TaV2Co6Ni3 (R-3m) | DFT-r2SCAN (remark: doubtful) | density of states within about 0.4 eV of the Fermi level: 0.589 states/eV per atom | spin polarisation near the Fermi level: -48.67 % | largest spin moment on one atom: 1.126 μB | energy of mixing from VCo2Ni and TaCo2Ni in the R-3m structure: 13.85 meV/atom